Within HSE06, tantalum-site beryllium (Be_Ta) in B-Ta2O5 (remark: this charge state isn't settled) is found to have a nearest-neighbour distance d_NN of Be (neighbour: O), charge 0 of 1.57 Å, a Be off-site displacement, q = 0 of 0.94 Å, a nearest-neighbour distance d_NN of Be (neighbour: O), charge -3 of 1.52 Å and a Be off-site displacement, q = -3 of 0.92 Å. Within DD-RSH-CAM, yttrium-site beryllium (Be_Y) in bixbyite Y2O3 (on the 8a site with 6 O neighbours at a mean 2.28 Å) (remark: this charge state isn't settled) is found to have a nearest-neighbour distance d_NN of Be (neighbour: O), charge -1 of 1.59 Å and a Be off-site displacement, q = -1 of 1.10 Å.